{"formula": "P63/mmc MgMoN2(0001) on F-43m BN(111)B", "xc": "r2SCAN+rVV10", "separation work [J/m2]": 3.39, "shortest interatomic distance across the interface [Å]": 1.35, "interfacial dipole energy [eV]": -1.91}
{"formula": "Pm-3m SrTl(100) on P42/nmc ZrO2(001)", "xc": "r2SCAN+rVV10 with HSE06 band edges", "remark": "this method failed a lab check: a barrier's change between two metals on one substrate", "Ec − EF at the interface [eV]": 0.434, "EF − Ev at the interface [eV]": 5.26}
{"formula": "orthorhombic CaCd2", "sg": "No. 74", "xc": "r2SCAN", "energy liberated by reaction with solid Al [eV per Al atom]": 0.11, "relative mass increase Δm/m0 for the first Al uptake step [%]": 6.8}
{"formula": "MgGeAs2(110) [I-42d]/RbSmO2(10-11) [R-3m] interface", "xc": "r2SCAN+rVV10", "separation work [J/m2]": 1.07, "shortest interatomic distance across the interface [Å]": 1.92, "interfacial dipole energy [eV]": 3.93}